First-principles data

compound; space group; system; functional; density of electronic states g(E) within roughly 0.2 eV on either side of the Fermi level [states/eV per atom]
NaHg2 intermetallic; P6/mmm; (10-10) face, 9.0-Å-thick slab; r²SCAN; 0.350